DFT results

Compound; Case; Method; Remark; Stable defect charge at EF − EV = 0, with EV that of Si0.5Ge0.5 [e]; Stable charge state at the CBM of Si0.5Ge0.5 [e]
H interstitial near the interface between HfO2/SiO2 and Si0.5Ge0.5(001) strained to Si; 1.3 Å into the amorphous SiO2 from interface 1, the upper (001) face of Si0.5Ge0.5 against SiO2, bonded to 1 Si at charge +1, bonded to 1 Si at charge -1; HISS; "one site in one model; shallow levels aren't counted; its rebonding leaves an atom further out short of a bond"; 1; -1
Ge dangling bond bonded to two Si atoms and one Ge atom near the interface between SiO2 and fully relaxed Si0.5Ge0.5(001); 0.6 Å into the Si0.5Ge0.5 from interface 2; hybrid DFT (HSE06); "one site in one model; shallow levels aren't counted"; 0.00; -1